{"compound": "Al", "space_group": "Fm-3m, cubic", "system": "Cu_Al + N_i defect complex, 3.38 Å pair in a 108-site cell, 2 host atoms common to both first shells, N–Al coordination number 4", "method": "r2SCAN", "d_min(N-Al) [angstrom]": 1.85}